DFT results

| compound | symmetry | system | method | remark | result |
|---|---|---|---|---|---|
| IrO2 | No. 136 | Re impurity, element-rich limits at μi = μi(pure element) or where a vacancy formation energy reaches zero, other compounds neglected | RPBE on r²SCAN geometries | the same calculation in r2SCAN missed its lab check; this route is in doubt | equilibrium activation energy Q for diffusion via Ir vacancies in the Ir-rich limit, measured from its lowest-energy site 5.57 eV; activation energy for Ir-vacancy-mediated diffusion at equilibrium under O-rich conditions, referenced to the most stable site 3.74 eV |
| α-quartz SiO2(10-10) with 7.6 vicinal silanols per nm², after adsorbing 0.8 HF per nm² | - | lateral cell area of 1.31 nm² | r²SCAN+rVV10 | - | avg. Bader partial charge, added F on 1 Si -0.88 e; average F–Si bond length of added F bonded to 1 Si 1.591 Å |
| fluorinated (-111) surface of monoclinic HfO2 with 18.3 F atoms per nm² | - | O atom (bonded to C and Si, and to Hf of the surface; one of 2 alike) of intact adsorbed Si(OEt)4, surface coverage 0.76 nm⁻² | PBEsol ΔSCF on r²SCAN+rVV10 geometries | its lab check passed, but had no case like this; the surface is metastable, as it has a lower form; a bond of the surface opens | binding energy Eb of the oxygen 1s level with respect to the vacuum level of the surface without adsorbates (calibrated to one measured line) 539.97 eV; O 1s chemical shift referenced to the substrate's own O 1s line 2.14 eV |
| Mo2C | No. 60 | yttrium substituting for molybdenum (YMo), element-rich limits at μi = μi(pure element) or where a vacancy formation energy reaches zero, other compounds neglected | r²SCAN | not checked against measurements | defect formation energy of dissolved Y, Mo-rich chemical potentials, bulk Y reference 0.53 eV; defect formation energy of dissolved Y, C-rich chemical potentials, bulk Y reference 0.28 eV |
| reaction HCOOH* → HCO* + OH* on Ru(0001) precovered with 1.3 cod per nm² | - | 1.59 nm² cell, cod: 1,5-cyclooctadiene | harmonic transition-state theory on r²SCAN+rVV10//rev-vdW-DF2 | the same calculation in rev-vdW-DF2 missed its lab check on clean surfaces' barriers; any barrier to entering the layer is left out | common logarithm of the reaction probability per surface collision from the gas phase at 300 °C, layer blocking not included 0.0 |
| aqueous-phase reaction of HF and H3O⁺ with the Si cluster model Si(SiH3)2F-SiH3 that breaks the Si–Si bond | - | associative mechanism, 3 additional explicit waters, preformed etchant complex at 1 mol/L | ωB97M-V/SMD//B3LYP-D4 | this method missed its lab check | ΔG‡ at 25 °C (maximum rise in G from the reactants or any prior minimum) 126.4 kJ mol⁻¹; common logarithm of the transition-state theory (TST) rate per bond per second with 1 molar pre-associated etchant at 25 °C -9.4 |
| polar orthorhombic (Pca21) Hf0.5Zr0.5O2 with Zn on 3.12% of the cation sites and compensating vacancies on 1.56% of the O sites | - | (111) film at +2% biaxial strain, one quasi-random Zr16Hf15ZnO63 cell, uniform polarization reversal through the tetragonal structure | HSE06 on r²SCAN+rVV10 geometries | the tetragonal structure is distorted | computed energy gap (at the transition state) 5.51 eV |
| cleavage of chlorine from surface-bound AlH(CH3)Cl, with AlH(CH3) and Cl both staying adsorbed, on NiAl(100) terminated by aluminum | - | - | r²SCAN+rVV10//rev-vdW-DF2 | this method puts whole depositions too far uphill | energy of reaction with all species adsorbed separately -0.30 eV |
| amorphous oxide of Ga and Zn in the atomic ratio 2:1 | - | O atom (neighbours Ga at 1.90 Å (which has 4 O), Zn at 1.98 Å (4 O), Zn at 2.05 Å (4 O), Zn at 2.10 Å (4 O); 1.75 Å from the defect) at an O vacancy (charge +2; the missing O was bonded to 2 Ga and 2 Zn; nearest metals Ga at 1.8 Å, Zn at 2.3 Å, Zn at 2.6 Å, Ga at 2.6 Å and Zn at 3.0 Å), broadening width 1 eV, energies corrected to reproduce the experimental peak in ZnO | r²SCAN with half a core hole | not checked against measurements; a learned potential made the glass; includes a lasting rearrangement of the glass | absolute height of the 1st of 3 peaks in the oxygen K-edge absorption spectrum 0.95 Mb; O K-edge XAS peak cross-section (peak 2 of 3) 1.24 Mb; σ_abs at the 3rd of 3 O K-edge peaks 0.67 Mb |
| rhombohedral LaAlO3 | No. 167 | antimony substituting for aluminum (SbAl), μ_tot(q = +2) = 0 μB, μ_tot(q = +1) = 1 μB | HSE06 + one-dimensional multiphonon theory | one charge is never the lowest (negative U); from an extrapolated curve; other routes probably dominate; such values missed their lab check badly, and real capture can be far faster | electron capture cross-section σn at 300 K via direct multiphonon emission, defect charge q = +2 before capture 4.9e-20 cm²; electron capture cross-section σn at 150 K via direct multiphonon emission, defect charge q = +2 before capture 3.2e-20 cm²; electron capture cross-section σn at 450 K via direct multiphonon emission, defect charge q = +2 before capture 1e-19 cm²; nonradiative electron capture coefficient at 300 K, direct multiphonon emission, for a center initially in charge state +2 7.6e-13 cm³/s; Eσ for electron capture near 300 K, initial charge state q = +2 0.04 eV |
| cleavage of iodine from surface-bound SiI2, with SiI and I both staying adsorbed, on Mo5Si3(110) terminated by silicon | - | - | r²SCAN+rVV10//rev-vdW-DF2 | the same calculation in rev-vdW-DF2 missed its lab check | transition-state energy relative to the adsorbed reactant 0.34 eV; TS energy vs. gas-phase reactant -2.79 eV |
| Si dangling bond (backed by two Si and one O) with added NH2 near the interface of La-doped HfO2/SiO2 on Si(001) | - | d = 0.4 Å into Si, interface 4: lower Si(001)/SiO2 | HSE06 | one site in one model; shallow levels aren't counted; a lower structure may be missing; its depth differs with its charge | charge state of lowest formation energy over the whole Si band gap 0.00 e |
| atomic F on the Si-terminated IrSi(011) surface | - | axes b < a < c, 1.3 F atoms/nm², most stable site | BEEF-vdW on rescaled rev-vdW-DF2 geometries | the same calculation in rev-vdW-DF2 missed its lab check on pure metals | F adsorption energy relative to gas-phase HF − ½ H2, negative when exothermic -1.66 eV |
| ordered Hf0.5Zr0.5O2 | No. 7 | complex formed by yttrium substituting for zirconium and tantalum substituting for hafnium (YZr–TaHf), polar orthorhombic phase, Hf and Zr in alternate (001) planes, charge +1, spin 1/2, about C1 symmetry, nucleus: Ta with 7 O at 1.92 to 2.26 Å, part of the defect, 4.84 Å from the atom with the most spin | DD-PBE0 on HSE06 geometries | transition-metal guests' couplings missed their lab check; a lower, rearranged state exists; the isotropic part lacks core polarization | dipolar hyperfine coupling constant of ¹⁸¹Ta (T in A∥ = a_iso + 2T) 0.17 MHz |
| Al/Rh-terminated RhAl(110) with O at the transition state for inward diffusion | - | O at 1.3 at./nm², between its strongest binding sites on the surface and within 2.15 Å below it | rev-vdW-DF2 | - | lower of the two O vibrational frequencies perpendicular to the path (host atoms fixed) 481 cm-1; higher of the two O vibrational frequencies perpendicular to the path (host atoms fixed) 507 cm-1 |
| C-type Y2O3 | - | complex formed by fluorine substituting for oxygen and fluorine substituting for oxygen (FO–FO), charge 0, atom: Y with 4 O at 2.21 to 2.32 Å and 2 F at 2.32 to 2.56 Å, 2.2 Å from the defect | r²SCAN | - | net Bader charge on Y in the ground state 2.00 e; change in Y Bader charge relative to the perfect crystal -0.20 e |